[optB88-vdW//r²SCAN+rVV10] SiOCH model surface of methylated a-SiO₂ (2.8 Si-CH₃/nm², 1.4 OH/nm²), tricarbonyl(trimethylenemethane)ruthenium adsorbed on a full inhibitor layer of 1,3-diisopropylimidazol-2-ylidene (bound by IiPr + H* → C9H17N2*; 0.7 per nm²), surface cell area 1.45 nm² (remark: not checked against measurements; one patch of a glass that a learned potential made; the slab may have a lower form): molecular adsorption energy (negative if bound) = -0.76 eV
[transition-state theory on rev-vdW-DF2//r²SCAN+rVV10] bare TiN(100) slab, Mo(CO)6 adsorbed, surface cell area 1.16 nm² (remark: not checked against measurements): Arrhenius activation energy for molecular desorption (250 °C) = 1.05 eV, log10 of the first-order rate constant for molecular desorption in s⁻¹ at 150 °C = 7.0, log10 of the first-order rate constant for molecular desorption in s⁻¹ at 250 °C = 9.4, log10 of the first-order rate constant for molecular desorption in s⁻¹ at 350 °C = 11.0, log10 of the first-order rate constant for molecular desorption in s⁻¹ at 450 °C = 12.1